Formula, Symmetry, System, Functional, Result
Co3 Ga1 Mg2, R-3m, "neutral Mg-on-Ga antisite, supercell size: 24 atoms", HISS, electronic DOS in a window of about ±0.4 eV centered on the Fermi energy 0.203 states/eV per atom; spin polarisation near the Fermi level 40.18 %; net μ_spin per cell 22.56 Bohr magnetons; largest local spin magnetic moment μ_spin 1.960 Bohr magnetons
Al1 N1 Zr3, Cmcm, "B on the N site, 1 of 6 replaced", HSE06, electronic DOS in a window of about ±0.4 eV centered on the Fermi energy 0.438 states/eV per atom